{"compound": "Nb5Se8", "space_group": "P6_3/mmc", "method": "r2SCAN meta-GGA", "magnetic moment [μB/atom]": 0.11}
{"compound": "Rb2TlAlO4", "space_group": "I-4", "method": "r2SCAN meta-GGA", "calculated least direct gap [eV]": 2.51, "calculated band gap with spin-orbit coupling [eV]": 2.31}
{"compound": "MgZr2Al", "space_group": "P4/mmm", "method": "r2SCAN meta-GGA", "field gradient Vzz (Mg) [×10²¹ V/m²]": -0.94, "field gradient's asymmetry (Mg)": 0.00, "quadrupole coupling size (Mg) [MHz]": 4.51, "highest NQR line (Mg) [MHz]": 1.35, "field gradient Vzz (Zr) [×10²¹ V/m²]": 3.43, "field gradient's asymmetry (Zr)": 0.90}
{"compound": "CrWO4", "space_group": "Pc", "method": "r2SCAN+U", "energy above hull [meV/atom]": 47, "density [g/cm³]": 7.82}
{"compound": "Y6PaO12", "space_group": "R-3", "method": "r2SCAN meta-GGA", "mean Bader basin volume (Y) [Å³]": 12.5, "mean Bader basin volume (Pa) [Å³]": 15.9, "mean Bader basin volume (O) [Å³]": 14.9}
{"compound": "YNiZn2", "space_group": "Cmcm", "method": "r2SCAN meta-GGA", "interband ε2 (0.5 eV)": 75, "interband ε2 (0.75 eV)": 43, "interband ε2 (1 eV)": 30, "interband ε2 (1.25 eV)": 22, "interband ε2 (1.5 eV)": 17, "interband ε2 (2 eV)": 14}
{"compound": "Ti2Pd2Cu2InAl", "space_group": "P-4m2", "method": "r2SCAN meta-GGA", "field gradient Vzz (Al) [×10²¹ V/m²]": 0.41, "field gradient's asymmetry (Al)": 0.00, "quadrupole coupling size (Al) [MHz]": 1.44, "highest NQR line (Al) [MHz]": 0.433}
{"compound": "Pd2CuAu", "space_group": "R3m", "method": "r2SCAN meta-GGA", "colour CIELAB (L*)": 84, "colour CIELAB (a*)": 0.00, "colour CIELAB (b*)": 5, "colour CIELAB (C*)": 5}
{"compound": "La3Pt4Ga2", "space_group": "C2/m", "method": "r2SCAN meta-GGA", "nearest neighbours (Pt–Ga) [Å]": 2.53, "nearest neighbours (La–Pt) [Å]": 3.01}
{"compound": "La2ScMg6", "space_group": "P6/mmm", "method": "r2SCAN meta-GGA", "width of hyperbolic range [eV]": 0.00, "mean interband ε2 from 800 to 2500 nm": 47}
{"compound": "Ba2US6", "space_group": "P4_2/nmc", "method": "r2SCAN+rVV10 shifted to the HSE06 gap", "refractive index at long wavelengths": 2.38, "electronic permittivity": 5.67, "refractive index at 589 nm": 2.65, "birefringence at long wavelengths": 0.162, "birefringence at 589 nm": 0.392, "onset of direct absorption at 1 per μm [eV]": 2.10}
{"compound": "La2Ni12P5", "space_group": "P21/m", "method": "r2SCAN meta-GGA", "mean Bader charge (La) [e]": 1.55, "mean Bader charge (Ni) [e]": 0.01, "mean Bader charge (P) [e]": -0.63}
{"compound": "YAg2F6", "space_group": "Immm", "method": "r2SCAN meta-GGA", "magnetic moment [μB/atom]": 0.11}
{"compound": "Na2Hg2IrO6", "space_group": "C2/m", "method": "r2SCAN meta-GGA", "formation energy [eV/atom]": -0.93}
{"compound": "ScNi", "space_group": "Pnma", "method": "r2SCAN meta-GGA", "states at the Fermi level [per eV per atom]": 0.70}
{"compound": "Y8RuGa2", "space_group": "C2/m", "method": "r2SCAN meta-GGA", "magnetic moment [μB/atom]": 0.11}